First-principles data

compound & symmetry & case & method & remark & result \\
\hline
AgAs2 & P21/c, No. 14 & (001) facet, 11.5 Å thin film & DFT (LDA) & doubtful & electron work function 5.1 eV \\
In2Al & C2/c & Cd substituting for Al, 1 in 8 & vdW-DF3-opt1 & doubtful & DOS within ~0.4 eV of EF 0.409 states/eV per atom \\
V5Au & P2/m, No. 10 & - & DFT-HSE06 & - & DOS within ~0.4 eV of EF 0.629 states/eV per atom \\
YAgSe2 & P-421m, No. 113 & (100) facet, 6.6 Å thin film & DFT-HSE06 & - & calculated bandgap energy 3.2 eV \\
CaScZnGa & F-43m & - & DFT-HSE06 & - & DOS within ~0.2 eV of EF 0.382 states/eV per atom; average vF 5.791 10⁵ m/s \\
MgGeO3 (magnesium metagermanate) & P21/m, No. 11 & 2D sheet, layer number N = 1 & rev-vdW-DF2 & - & enthalpy of formation -2.2 eV per atom \\
K2RuCl4Br2 & I4/mmm, No. 139 & (100) facet, 10.4 Å thin film & DFT-PBEsol & - & net spin moment 0.2 μB/atom \\
N2H3I3 & P21/m, No. 11 & neutral iodine vacancy (V_I) (site 2 of 3), 32 atoms per supercell, pure elements as reference & r²SCAN+rVV10 & - & ΔEf 1.2 eV \\
FePt3Ni4 & Immm, No. 71 & (010) facet, 5.6 Å thin film & DFT-HSE06 & doubtful & spin polarization near the Fermi level -5.89 % \\
Hf2Zr2CN & Cmmm, No. 65 & (100) facet, 15.1 Å thin film & DFT-HSE06 & - & DOS within ~0.2 eV of EF 0.438 states/eV per atom \\
BaNb5O8 & P4/m, No. 83 & neutral interstitial argon (Ar_i), 28 atoms per supercell, pure elements as reference & DFT-HSE06 & doubtful: it includes the strain energy of another functional's geometry & ΔEf 7.1 eV \\
MgPb3SnS5 & Cm & neutral Pb interstitial, 30-atom cell, from the pure elements & DFT-r2SCAN & - & ΔEf 2.4 eV \\
Ag3Te2 & P-421m, No. 113 & - & DFT-r2SCAN & - & enthalpy of formation -0.1 eV per atom \\
NaO (sodium peroxide) & P63/mmc, No. 194 & neutral interstitial helium (He_i), supercell of 32 atoms & LDA+U & - & calculated widest DOS gap near the Fermi level EF 1.923 eV; calculated E_LUMO − E_HOMO 1.923 eV \\
Li3Ba2NbN4 & C2/c, No. 15 & (001) facet, 14.3 Å thin film & optB88-vdW & - & ionisation energy 3.3 eV \\
Cs5AuAs2 & R-3m, No. 166 & (11-20) facet, 9.2 Å thin film & DFT-HSE06 & - & CBM depth below vacuum 1.8 eV \\